DFT results

| Compound | Space group | System | Method | Remark | Result |
|---|---|---|---|---|---|
| oxygen vacancy (V_O) in amorphous indium gallium oxide with In:Ga = 3:1 | - | structure 3, 180 atoms per cell, E$_F$ = E$_C$, μ = ½E(O$_2$) | HSE06 (relaxed in HSE06) | a learned potential made the glass; not checked against measurements | formation energy at the most stable site in charge state +2 1.72 eV; formation energy at the most stable site in charge state 0 2.46 eV |
| amorphous HfO2 with 6.7 OH per nm² | - | reaction O-H* + HfCp2Me2 → O-Hf(C5H5)Me2* + CpH (HfCp2Me2 = bis(cyclopentadienyl)dimethylhafnium) at a full inhibitor layer of bis(dimethylamino)dimethylsilane (bound by SiMe2(NMe2)2 + H* → SiC4H12N* + C2H7N; 1.7 per nm²), less one molecule per cell,, 1.19 nm² cell, gas at 10 Pa | transition-state theory on optB88-vdW//r2SCAN+rVV10 | not checked against measurements; from a constrained structure, not a true saddle; includes a rearrangement of the surface; one patch of a glass that a learned potential made; with estimated vibrations | base-10 logarithm of the per-site net rate in s⁻¹ at 150 °C, assuming no competing reactions -10.9; base-10 logarithm of the per-site net rate in s⁻¹ at 250 °C, assuming no competing reactions -8.3; base-10 logarithm of the per-site net rate in s⁻¹ at 350 °C, assuming no competing reactions -7.3 |
| H-transfer step from adsorbed CH$_3$CHCH to the Rh(211) surface, CH$_3$CHCH* → CH$_3$CCH* + H* | - | - | rev-vdW-DF2 | this method missed its lab check | forward barrier E$_a$,fwd, referenced to the adsorbed reactant 0.36 eV |
| amorphous Si$_2$N$_2$O with surface coverages of 1.7 nm⁻² for NH$_2$, 3.4 nm⁻² for OH and 3.4 nm⁻² for NH | - | reaction Ru(tmm)(CO)3 → Ru(tmm)(CO)2* + CO (Ru(tmm)(CO)3 = tricarbonyl(trimethylenemethane)ruthenium) at a full inhibitor layer of (dimethylamino)trimethylsilane (bound by SiMe3(NMe2) + H* → SiC3H9* + C2H7N; 2.5 per nm²), 1.18 nm² periodic slab model | optB88-vdW//r2SCAN+rVV10 | not checked against measurements; a spectator ligand has slipped on or left its metal; from a constrained structure, not a true saddle; its edge-sharing tetrahedra may be unusually reactive; one patch of a glass that a learned potential made; the slab has a lower form | apparent barrier (transition state vs. separated reactants) 2.06 eV; activation barrier from the adsorbed state 2.67 eV; change in transition-state energy on inhibition, inhibited minus uninhibited, most favourable site on each surface 1.33 eV |
| gas-phase reaction InCl2(OEt) → InCl2 + OEt | - | - | CCSD(T)//PBE0-D3(BJ) | not checked against measurements | DH_298 (bond dissociation enthalpy) 293.5 kJ/mol |
| gaseous [IrCl(cod)]2 | - | cod: 1,5-cyclooctadiene | PBE0-D3(BJ) | - | d_Ir-Cl (central atom-ligand bond) 2.389 Å; minimum Ir-C distance from the central atom to a ligand 2.078 Å; longest iridium-carbon distance from centre to ligand 2.092 Å; q$_{IAO}$ of the central Ir 0.57 e; q(Ir) of the central atom from Bader analysis 0.60 e; spacing between the two central atoms 3.549 Å |
| beta-silicon nitride | #176 | C substitutional on Si (C$_{\mathrm{Si}}$), charge -1, spin 1/2, about C1 symmetry, nucleus: Si with 4 N at 1.72 to 1.77 Å, 3.0 Å from the atom with the most spin | hybrid DFT (HSE06) | this charge is never the stable one | N↑ − N↓ in the atom's Voronoi cell 0.023 electrons; s-orbital spin population in the atom's PAW sphere 0.008 electrons; net p-electron spin within the atom's projector augmented-wave sphere 0.010 electrons; d-orbital spin population in the atom's PAW sphere 0.002 electrons |
| amorphous InGaZnO4 (cooled at 3 K/ps) | - | H atom (neighbours Ga at 1.60 Å (which has 4 O); nearest O at 2.48 and 2.48 Å) at an O vacancy holding two H (charge 0; as two H on metals; the missing O was bonded to 3 Ga; nearest metals Ga at 1.6 Å, Ga at 2.1 Å, Ga at 2.8 Å, Ga at 2.9 Å and Zn at 3.3 Å) | DFT (r2SCAN) | such values missed their lab check, which had only other elements; a learned potential made the glass; includes a lasting rearrangement of the glass | ²H quadrupole coupling constant C_Q 0.060 MHz; asymmetry parameter of the nuclear quadrupole interaction 0.30 |
| formation of trigonal bipyramidal [Zr(NH$_3$)(OH)$_4$] (singlet) from distorted octahedral [Zr(NH$_3$)(OH)$_4$(H$_2$O)] (singlet) in water | - | balanced with H2O(l) | LC-ωPBE-D3(BJ)/SMD//B3LYP-D4 with no outer waters | not checked against measurements | standard Gibbs energy change (ΔG°, 25 °C) 2.2 kJ/mol |
| the reaction SiH3N(C(CH3)(NCH3))(CH3)* → SiH2N(C(CH3)(NCH3))(CH3)* + H* on Ru(10-11) | - | - | r2SCAN+rVV10//rev-vdW-DF2 | the same calculation in rev-vdW-DF2 missed its lab check; it probably has a faster way to split; no saddle, as the path falls straight to the products; a reactant or product has no intact minimum | E$_{max}$ of the proposed path vs. gas-phase reactant -4.56 eV |
| β-Ga2O3 | C2/m | Cr on Ga's site, charge 0, spin 3/2, on the Ga site with 6 O at a mean 2.00 Å, about Cs symmetry, nucleus: Ga with 4 O at 1.83 to 1.87 Å, 3.41 Å from the atom with the most spin, mean of 2 alike | PBEsol on HSE06 geometries | the isotropic part lacks core polarization | A$_{iso}$(⁶⁹Ga) 9.79 MHz; Ga-69 dipolar hyperfine constant A$_{dip}$ (A∥ = A$_{iso}$ + 2A_dip) 0.67 MHz |
| D022 Al$_3$Hf | #139 | tetragonal D0_22-ordered, space group I4/mmm (No. 139) | LAK | not checked against measurements | resistivity–mean free path product for transport along a, constant-λ approximation 14.8 ×10⁻¹⁶ Ω m²; product of bulk resistivity and electron mean free path for current along c, with constant mean free path 15.9 ×10⁻¹⁶ Ω m²; ρλ averaged over directions at constant λ 15.2 ×10⁻¹⁶ Ω m² |
| clean (100)-oriented TiN surface | - | reaction RuCp2 → C10H9Ru* + H* (by C-H scission, with the H going to the surface's N; RuCp2 = bis(cyclopentadienyl)ruthenium) at a full inhibitor layer of butanethiol (bound by BuSH → C4H9S* + ½ H2; 5.6 per nm²), less one molecule per cell,, at a gas pressure of 10 Pa, in a 1.78 nm² simulation cell | transition-state theory on r2SCAN+rVV10 | not checked against measurements; a higher saddle may lie on the way; an unconfirmed saddle; other bonds change too; the reference layer relaxed to a lower form; with estimated vibrations | Arrhenius activation energy E$_a$ with the adsorbed state as initial state, T = 250 °C 3.61 eV; log10 of the prefactor of the reaction from the adsorbed state in s⁻¹ at 250 °C 12.8; log10[k(250 °C)/s⁻¹] for the adsorbed precursor state reacting -22.0; log10(k$_{rev}$/s⁻¹) at 250 °C 4.5; log10 of the forward turnover frequency in s⁻¹ at 250 °C, neglecting the reverse reaction -30.1 |
| gas-phase reaction Ti(CH3CH(CH3)O)4 → Ti(CH3CH(CH3)O)3(CH3CHO) + CH3 | - | - | ωB97M(2)//PBE0-D3(BJ) | not checked against measurements | ΔH$_{rxn}$ at 298 K 360.2 kJ/mol |
| Si(111) with one H bonded to every outermost Si atom | - | etch step H2O2(g) → H2O (near the surface, with no covalent bond to it) + O (on its neighbour Si and the site's own Si), with the surface's Si-Si (the named bond) parted (the first reaction of H2O2 near the Si-Si back bond of (*Si)2SiF2; once the site has reacted with 1 HF), in-plane supercell area: 1.15 nm2 | transition-state theory on r2SCAN+rVV10 | this method missed its lab check on barriers; another bond may react more easily | common logarithm of the reaction frequency per free site in s⁻¹ at 25 °C, gas supplied at 1 Torr 1.3; common logarithm of the reaction frequency per free site in s⁻¹ at 250 °C, gas supplied at 1 Torr 1.4; common logarithm of the reaction frequency per free site in s⁻¹ at 600 °C, gas supplied at 1 Torr 1.7; log10 of the kinetic constant in s⁻¹ for the adsorbed molecule passing over the barrier at 25 °C 6.8; log10 of the kinetic constant in s⁻¹ for the adsorbed molecule passing over the barrier at 250 °C 8.8; log10 of the kinetic constant in s⁻¹ for the adsorbed molecule passing over the barrier at 600 °C 9.9 |
| perovskite polymorph of BaZrO$_3$ | - | pseudomorphic (110) layer, equibiaxial strain 0%, crystal symmetry C2/m | DFT (LDA) | not checked against measurements; its symmetry isn't settled | calculated bandgap energy 3.28 eV |
| gas-phase reaction BMe2(dmp) → BMe2 + dmp | - | dmp: 3-dimethylaminopropyl | a collision-limit estimate on CCSD(T)//PBE0-D3(BJ) | not checked against measurements | upper-bound log10 k(p→∞) at 200 °C, with k in s⁻¹ -31.5; upper-bound log10 k(p→∞) at 300 °C, with k in s⁻¹ -22.1; upper-bound log10 k(p→∞) at 400 °C, with k in s⁻¹ -15.4 |
| monoclinic HfO2(010) between Pt(111) electrodes | - | Hf atom (bonded to 4 O at 1.97 to 2.12 Å and 2 Pt at 2.67 to 3.29 Å; 2.7 Å into the monoclinic HfO2(010) from the electrode's outer plane) in a stack | LAK ΔSCF on r2SCAN geometries | atoms' shifts narrowly missed their lab check; one small model of the interface; the shift's zero is unsure by a few tenths of an eV; the frozen core made Hf's shifts 21% too large in test molecules | Hf 4f CLS vs. mean BE in m-HfO$_2$(010) at 3–5.5 Å from the metal -0.33 eV |
| aqueous Si-O scission with HF$_2$⁻ as the etching species (Si(OH)F$_2$-OSiH$_3$ cluster for SiO$_2$) | - | associative pathway, 6 additional explicit waters, etchant concentration 1 mol/L | ωB97M-V/SMD//B3LYP-D4 | this method missed its lab check | gas-phase electronic component of the free-energy barrier at 25 °C -15.8 kJ/mol; continuum solvation correction ΔΔG_solv to the free-energy barrier at 25 °C 47.1 kJ/mol; ΔZPVE term in ΔG‡ (25 °C) -1.8 kJ/mol; thermal enthalpy component of the free energy barrier at 25 °C -1.0 kJ/mol; entropic contribution (−TΔS‡) to the Gibbs free energy of activation at 25 °C 0.7 kJ/mol |
| near-interface Al_Zn plus H in an a-HfO$_2$/a-InGaZn$_4$O$_7$ stack | - | in the amorphous InGaZn$_4$O$_7$, 6.8 Å away from interface 1 | DFT (r2SCAN) | one site in one model; not checked against measurements | passivation reaction energy referenced to H$_2$ molecules, with the Fermi level at mid-gap of amorphous InGaZn$_4$O$_7$ (negative = exothermic) -0.87 eV |
| wurtzite GaN with Gd on 33.3% of the cation sites | - | (0001) film at -2% biaxial strain, one quasi-random Ga32Gd16N48 cell | HSE06 on r2SCAN+rVV10 geometries | this method missed its lab check; 4f levels left out | calculated bandgap energy (counting any defect levels) 2.94 eV |
| W-site S at the commensurate tetragonal WSi$_2$(110)/TiN(111) heterointerface, N-terminated on the TiN side | - | one solute per 0.71 nm² of interface, lattice-matched at 4:9 surface cells with a 0.2° twist, mismatch strain of 1.2% and 0.4% taken up by TiN | DFT (r2SCAN) | not checked against measurements; an idealized interface, with no sites tried inside the TiN; a lower, rearranged form isn't counted | free surface segregation energy, bulk WSi$_2$ substitutional site → WSi$_2$ fracture surface (negative when surface-bound) -8.21 eV |
| amorphous SiBCN with 8% H (modelled as Si28B24N54C8H10) | - | reaction Si-C + H2 → Si-H + H-C of one molecule with one Si-C bond, at one 1.96 Å bond picked as typical, with the attacked Si bonded to 3 N and 1 C, and the leaving C to 1 B and 3 Si at angles of 80°, 108° and 134° to the bond | PBE0-D3(BJ) on r2SCAN+rVV10 geometries | the glass is a bond-switching model; this glass's gap and easiest reactions may be those of defects | calculated E$_{LUMO}$ − E$_{HOMO}$ at Γ for the starting cell without the molecule 4.09 eV; calculated Γ-point band gap of the supercell in the pre-reaction complex 4.11 eV; calculated E$_{LUMO}$ − E$_{HOMO}$ at Γ for the TS cell 4.38 eV; calculated Γ–Γ gap of the periodic cell in the product configuration 3.90 eV |
| Al$_8$Mo$_3$ | #12 | anti-site disordering, chemical long-range order 0.01 on a scale from 0 for random to 1 for ordered | LDA on PBEsol geometries | a cell changed shape, which a film might not allow | electronic density of states at the Fermi energy, N(E$_F$) 0.54 states/(eV atom); ΔE per atom with respect to the ideal crystal 0.246 eV per atom |
| hydroxylated α-Al$_2$O$_3$ (0001) facet with bridge-bonded OH at a surface concentration of 15.3/nm² | - | Al atom (bonded to Cl, and to O of the surface) of intact adsorbed AlCl, coverage = 0.73/nm2 | r2SCAN ΔSCF on r2SCAN+rVV10 geometries | its lab check passed, but had no case like this; partly dissociated, with a bond stretched by over 18% | Al 2p3/2 relative binding energy (substrate line set to zero) -0.01 eV; initial-state term of ΔE$_B$(Al 2p3/2) relative to the substrate line -0.13 eV; final-state contribution to the Al 2p3/2 core-level shift relative to the substrate peak 0.12 eV |
| a shorted capacitor of polar (Pca21) Hf0.5Zr0.5O2 (001) between Ir(110) electrodes | - | 8 cation planes thick, ordered alloy, fcc Ir strained to fit the film, abrupt single-domain model, polarization counted from cubic fluorite, at the interface that the polarization points away from | r2SCAN+rVV10 | not checked against measurements | surface density of contacts between the film's O and the electrode's Ir 10.1 per nm²; shortest O(film)–Ir(electrode) distance 1.96 Å; mean contact distance d(O_film–Ir_electrode) 2.06 Å; surface density of contacts between the film's Zr and the electrode's Ir 10.1 per nm²; shortest Zr(film)–Ir(electrode) distance 2.97 Å; mean contact distance d(Zr_film–Ir_electrode) 3.45 Å |
| substitutional aluminum on an tantalum site in a-Ir$_{45}$Ta$_{55}$ | - | mean of the per-site values | PBEsol on r2SCAN geometries | not checked against measurements; a learned potential made the glass; only 2 sites gave a value; sites were chosen for an easy hop of the host's atom | binding energy to a neighboring Ta vacancy (positive = attractive) -0.22 eV; migration barrier into a neighboring Ta vacancy 0.19 eV |
| a-In–Ga–Zn–O with cation ratio In:Ga:Zn = 3:1:1 | - | H atom (neighbours In at 1.79 Å (which has 4 O), In at 2.29 Å (3 O); nearest O at 2.71 and 2.71 Å) at an O vacancy holding one H (charge 0; as H on metal; the missing O was bonded to 4 In; nearest metals In at 2.1 Å, In at 2.1 Å, In at 2.6 Å, In at 2.6 Å and In at 2.9 Å) | DFT (r2SCAN) | a learned potential made the glass; it may ionize in a larger cell; this form is never the stable one in HSE06 | s-orbital spin population in the atom's PAW sphere 0.009 electrons |
| HfO$_2$ in the tetragonal P42/nmc structure with Al replacing 6.25% of the cations, charge-balanced by vacancies on 1.56% of the O sites | - | unstressed, disorder represented by a single Hf$_{30}$Al$_2$O$_{63}$ quasirandom cell | DFT (PBEsol) | not checked against measurements; the tetragonal cell is distorted, and is tetragonal only on average | one third of the trace of the optical dielectric tensor 5.02 |
| α-quartz SiO2(0001) with 9.7 F per nm² | - | etch step (*O)SiF3 + HF(g) → *OH + SiF4(g) (HF breaking the last Si-O back bond; once the site has reacted with 1 HF), 1.44 nm² cell | RPBE//r2SCAN+rVV10 | not checked against measurements | ΔE$_{ads}$ prior to reaction (< 0 when bound) -0.01 eV; energy of reaction for infinitely separated reactants and products -0.73 eV; ΔE (separated reactants → adsorbed products) -0.54 eV; desorption energy E$_{des}$ of the volatile product -0.19 eV |
| bare Mo(110) | - | reaction [C4H7O]* + Mo(PhEt)2 → [C4H7O]Mo(PhEt)* + PhEt (Mo(PhEt)2 = bis(ethylbenzene)molybdenum) at a full inhibitor layer of butanal (bound by butanal → C4H7O* + ½ H2; 5.9 per nm²), less one molecule per cell,, 1.54 nm² cell | optB88-vdW//r2SCAN+rVV10 | not checked against measurements; from a constrained structure, not a true saddle; the true top may be higher | apparent barrier (transition state vs. separated reactants) 2.24 eV; activation barrier from the adsorbed state 3.12 eV |
| CaPtAs | #109 | r2SCAN lattice parameters and atomic positions | LAK | - | resistivity–mean free path product for transport along a, constant-λ approximation 19.5 ×10⁻¹⁶ Ω m²; product of bulk resistivity and electron mean free path for current along c, with constant mean free path 48.6 ×10⁻¹⁶ Ω m²; ρλ product (constant mean free path, from the direction-averaged conductivity) 24.3 ×10⁻¹⁶ Ω m² |